Simulation summary

Formula, Symmetry, System, Functional, Remark, Result
cubic Ge, Fd-3m, "Co replacing Ge at the 90° Lomer dislocation, Burgers vector 1/2⟨110⟩, line along ⟨110⟩, glide plane (001), core structure: 5/7 ring, one defect per 16.1 Å of line", r²SCAN, an electronic state is unsure; the crystal between the cell's cores is strongly sheared, "distance between Co and its closest neighboring atom at the core, charge -1 2.26 Å; Löwdin atomic charge of Co at the dislocation core (defect charge state -1) 0.67 e; Hirshfeld μ(Co), core site, charge state -1 1.61 μ_B; lowest-energy site to core center distance (q = -1) 5.9 Å; excess Voronoi cell volume in the defect-free core at its preferred segregation site (charge state -1) -0.3 %"
single interstitial Co atom in a-LaAlO3, -, "total cell charge +1, mean over cells of the lowest-energy site", r²SCAN, this method missed its lab check; a learned potential made the glass, shortest Co–X distance (X = any atom) 1.96 Å
single interstitial Co atom in a-Zr2Al2O7, -, "total cell charge 0, mean over cells of the lowest-energy site", r²SCAN, this method missed its lab check; a learned potential made the glass; charge or spin leaves the guest in some cells, shortest Co–X distance (X = any atom) 1.96 Å
single interstitial Co atom in a-ZrSiO4, -, "total cell charge +1, mean over cells of the lowest-energy site", r²SCAN, this method missed its lab check; a learned potential made the glass, shortest Co–X distance (X = any atom) 1.91 Å